Task: estimate the an independent-particle absorption spectrum (r2SCAN, shifted to HSE06's gap) result for Zn3Ge2Te5 (R3m).
Answer: theoretical absorption onset offset E_onset − Eg 0.03 eV, 589 nm birefringence 0.320 and refractive index at 589 nm 4.79